DFT results

r2SCAN+rVV10 gives HfTi3Ta4Cr4 (P2/m) (remark: doubtful: it includes the strain energy of another functional's geometry) an alloy formation enthalpy from the Imma parent compounds TiTaCr and HfTaCr of 5.637 meV atom⁻¹.